LAK on r2SCAN geometries run on a-InGaZnO₄ (cooling rate 270 K/ps), In atom (bonded to 5 O; 2.80 Å from the defect) at an O vacancy (charge +2; the missing O was bonded to 3 In and 1 Ga; nearest metals In at 2.0 Å, In at 2.2 Å, Ga at 2.8 Å, In at 2.8 Å and In at 3.5 Å) (remark: such values missed their lab check, which had only other elements; a learned potential made the glass; the structure isn't a minimum in HSE06; includes a lasting rearrangement of the glass) finished: QCC C_Q for In-115 = 320 MHz